According to r²SCAN+D4, bismuth orthoborate (#167) has a computed band gap of 3.02 eV.